Simulation summary

[LDA on r2SCAN+rVV10 geometries] free-standing Hf0.5Zr0.5O2 slab (parent phase: polar orthorhombic Pca21, orientation: (110), cation layers: 8), polar axis c, Hf and Zr in alternate planes, with 3 × (O replaced by 2 F) on each face per 37 Å² cell (remark: not checked against measurements): polymorph energy of the bulk from which the slab was cut, measured from the monoclinic (P21/c) bulk = 43.9 meV per cation
[r2SCAN on r2SCAN+rVV10 geometries] polar o-HfO2 (101) (bulk Pmn2_1, free-standing slab, 6 cation layers), indexed on a 3.4 × 5.1 × 3.8 Å cell, 1×2 cell, with 1 × (O²⁻ added on the positive face and O²⁻ taken off on the negative face) per 52 Å² cell (remark: not checked against measurements): polymorph energy of the bulk from which the slab was cut, measured from the monoclinic (P21/c) bulk = 125.0 meV per cation
[LDA on r2SCAN+rVV10 geometries] Pbcn ZrO2 (010) slab in vacuum (8 cation layers), indexed on a 5.0 × 5.6 × 5.2 Å cell, bare (remark: not checked against measurements): polymorph energy of the bulk from which the slab was cut, measured from the monoclinic (P21/c) bulk = 198.1 meV per cation